DFT results

* Ta2NbSi6 (C222): DFT (LDA) (remark: doubtful: it includes the strain energy of another functional's geometry) E_mix (ref. TaSi₂ and NbSi₂, both P6222) -0.806 meV per atom